First-principles data

| Compound | Case | Method | Remark | Free-surface segregation energy from its most stable form, off the lattice sites beside an empty Si site, in bulk TiSi2 (negative if bound) (solute on the Ta fracture surface) [eV] |
|---|---|---|---|---|
| C substituting for Si at the coincidence interface of C54 TiSi2(001) with bcc Ta(110) | one solute atom per 1.18 nm², matched at 6:15 surface cells, rotated by 10.7°, Ta strained by 1.6% and 0.2%, with a the shortest axis and c the longest | r2SCAN | not checked against measurements; an idealized interface, with no sites tried inside the Ta; a lower, rearranged form isn't counted; the conductor would break within itself first | -3.83 |